Within HSE06 on r2SCAN geometries, a Zn atom (bonded to 3 O and 1 H; to 4 O without the defect; 1.65 Å from the defect) at an O vacancy holding one H (charge +1; as H on metal; the missing O was bonded to 3 Zn; nearest metals Zn at 1.7 Å, Zn at 1.8 Å, Zn at 2.7 Å, Zn at 2.9 Å and Zn at 3.2 Å) in a-InZnO (In:Zn = 1:2) (remark: such values missed their lab check; a learned potential made the glass) is found to have a nuclear quadrupole coupling constant C_Q of ⁶⁷Zn of 11.1 MHz. A Zn atom (bonded to 4 O; 3.14 Å from the defect) at an O vacancy holding two H (charge +2; as one H on metal and a hydroxyl; the missing O was bonded to 4 Zn; nearest metals Zn at 1.9 Å, Zn at 2.0 Å, Zn at 2.2 Å, Zn at 2.4 Å and Zn at 2.7 Å) in a-InZnO (In:Zn = 1:5) was studied in HSE06 on r2SCAN geometries (remark: such values missed their lab check; a learned potential made the glass), where its nuclear quadrupole coupling constant C_Q of ⁶⁷Zn equals 22.7 MHz. Within HSE06 on r2SCAN geometries, a Zn atom (bonded to 4 O at 1.91 to 2.06 Å) (the highest in coupling of 3 such) in a-GaZnO (Ga:Zn = 1:2) (defect-free, quenched sample 4) (remark: such values missed their lab check; a learned potential made the glass) is found to have a nuclear quadrupole coupling constant C_Q of ⁶⁷Zn of 21.8 MHz. A Zn atom (bonded to 3 O; 3.54 Å from the defect) at interstitial H (charge -1; as a hydroxyl; nearest metals Zn at 2.5 Å, Zn at 2.5 Å, Zn at 2.6 Å, Zn at 2.6 Å and Zn at 2.9 Å) in amorphous Ga-Zn oxide (Ga:Zn = 1:5) was studied in LAK on r2SCAN geometries (remark: such values missed their lab check; a learned potential made the glass; it may ionize in a larger cell; metals trap two of the electrons, and in HSE06 such forms are almost never as stable as charge +1; includes a lasting rearrangement of the glass), where its nuclear quadrupole coupling constant C_Q of ⁶⁷Zn equals 13.9 MHz. Within HSE06 on r2SCAN geometries, a Zn atom (neighbours O at 1.98, 1.99 and 2.00 Å; H at 1.61 Å; nearest metal Zn at 2.71 Å; 1.61 Å from the defect) at interstitial H (charge -1; as H on metal; nearest metals Zn at 1.6 Å, In at 1.9 Å, In at 3.1 Å, In at 3.3 Å and Zn at 3.5 Å) in a-In–Ga–Zn–O with cation ratio In:Ga:Zn = 2:1:3 (remark: such values missed their lab check; a learned potential made the glass; usually not the lowest form at this charge) is found to have a nuclear quadrupole coupling constant C_Q of ⁶⁷Zn of -12.4 MHz and an asymmetry ηQ of the quadrupole coupling tensor of 0.63.